Computed values

With r2SCAN, we obtain for a (111) slab of antiperovskite CuFe₃N a surface energy of 1.96 J/m².
Calculations on Zr₄YN₄ (space group C2/m, no. 12) with r2SCAN yield a net magnetic moment of 0.00 μB per atom.
With HSE06, we obtain for LaYTa2(PO4)4(SO4)2 (space group P1) a computed least direct gap of 4.80 eV, a computed band gap with spin-orbit coupling of 4.75 eV, a density of 3.62 g/cm³ and an energy above competing phases of 53 meV/atom.
With r2SCAN+rVV10, we obtain for stannite CdCu₂GeTe₄ a formation energy of -0.20 eV per atom.
With PBEsol, we obtain for Ti₂GeSi₃ (space group C222₁, no. 20) a computed band gap of 0.00 eV.
Calculations on ZnAlAsS (space group R3m) with r2SCAN yield an electronic permittivity by r2SCAN of 6.76.
Calculations on Cu2InBSe4 (space group I-4) with the study of doping limits (r2SCAN+rVV10, against HSE06's band edges) yield a n-type doping limit below the conduction-band bottom of 1.11 eV, a p-type doping limit above the valence-band top of -0.29 eV and a lower doping limit of -0.29 eV.
Calculations on La₂Ba₂O₅ (space group Pbam, no. 55) with r2SCAN yield a shear modulus of 25 GPa and a Young's modulus of 66 GPa.
With r2SCAN, we obtain for TaHfB₂ (space group Amm2, no. 38) a computed band gap of 0.00 eV.
Calculations on an interstitial S atom in Hf₄N₃ (space group R3m, no. 160) with r2SCAN yield a binding energy of one added S atom of 1.63 eV, a volume that one added S atom takes up of 12.8 Å³ and a change of the cell's net moment with one S atom added of -7.11 μB.
With HSEsol, we obtain for Ag16CdIn14TeSe16S16 (space group C2) (no spin) a formation energy of -0.48 eV per atom.
With r2SCAN, we obtain for ZnRuLa₂ (space group P2₁/m, no. 11) a density of 7.26 g/cm³, an energy above competing phases of 68 meV/atom, a cohesive energy of 4.22 eV/atom and a states at Fermi level of 0.76 per eV per atom.